DFT results

[r²SCAN+U] SrLaMnSbO₆ [P2₁]: compression modulus = 142 GPa